Simulation summary

rMS-RPBEl predicts that Au_In (q = 0) in Au3In4 [I-43d] (28 atoms per supercell) (remark: doubtful) has a density of states within about 0.4 eV of the Fermi level of 0.290 states/eV per atom. DFT-r2SCAN gives Zn_Sn in Ba2Ga3Sn [Pmm2] (1 in every 4 substituted) a density of states within about 0.4 eV of the Fermi level of 0.487 states/eV per atom. HSEsol gives AsMgPd2 [Pnma] a density of states within about 0.4 eV of the Fermi level of 0.247 states/eV per atom. DFT (LDA) gives Sb_Se (q = 0) in Cu3SbSe4 [P-43m] (32 atoms per supercell) a density of states within about 0.4 eV of the Fermi level of 0.447 states/eV per atom. DFT-PBEsol predicts that CoNi2Si4W2 [Imm2] has a density of states within about 0.4 eV of the Fermi level of 0.523 states/eV per atom, a shear modulus (Hill average) of 73.81 GPa, a Young's modulus (Hill average) of 197.2 GPa, a Poisson's ratio (Hill average) of 0.336, a longitudinal speed of sound in a polycrystal of 5.842 km/s and a transverse speed of sound in a polycrystal of 2.904 km/s. DFT-PBEsol predicts that Si_i (q = 0) in Ni2ScSi [P6_3/mmc] (32 atoms per supercell) has a density of states within about 0.4 eV of the Fermi level of 0.495 states/eV per atom. HISS predicts that Li_Au in AuCuGa2La [Cmme] (1 in every 6 substituted) has a density of states within about 0.4 eV of the Fermi level of 0.434 states/eV per atom. mBEEF gives Va_Mn (q = 0) in FeGaMn2 [Fm-3m] (32 atoms per supercell) a density of states within about 0.4 eV of the Fermi level of 0.706 states/eV per atom, a spin polarisation near the Fermi level of 10.85 %, a net spin moment of the cell of 60.89 μB and a largest spin moment on one atom of 3.425 μB. DFT-r2SCAN predicts that Ag substituting for W in delta-WN [P-6m2] (1 in 18) has a density of states within about 0.4 eV of the Fermi level of 0.382 states/eV per atom. DFT-PBEsol predicts that Va_Co (q = 0) in AsCoNb [Pnma] (24 atoms per supercell) has a density of states within about 0.4 eV of the Fermi level of 0.703 states/eV per atom. DFT-r2SCAN gives Ag_Au (q = 0) in AgAuCaY [F-43m] (32 atoms per supercell) a density of states within about 0.4 eV of the Fermi level of 0.639 states/eV per atom. SCAN+rVV10 predicts that FeGaMo [P-62m] (remark: doubtful: the average over energy may be far from the value at the Fermi level itself, and can even change the other way) has a density of states within about 0.4 eV of the Fermi level of 0.506 states/eV per atom. SOGGA predicts that Ga_Sn in CuPd2Sn [P4/mmm] (1 in every 8 substituted) has a density of states within about 0.4 eV of the Fermi level of 0.449 states/eV per atom. vdW-DF predicts that Al5Cd6Ga3Pt2Sr4 [Fmm2] has a density of states within about 0.4 eV of the Fermi level of 0.434 states/eV per atom. DFT-r2SCAN gives NbRhCu4 [F-43m] a density of states within about 0.4 eV of the Fermi level of 0.368 states/eV per atom. DFT-PBEsol gives CrIn2O8Te [Cmmm] a density of states within about 0.4 eV of the Fermi level of 0.202 states/eV per atom, a spin polarisation near the Fermi level of 84.21 %, a shear modulus (Hill average) of 75.65 GPa, a Young's modulus (Hill average) of 199.0 GPa, a largest spin moment on one atom of 1.711 μB and a Poisson's ratio (Hill average) of 0.315.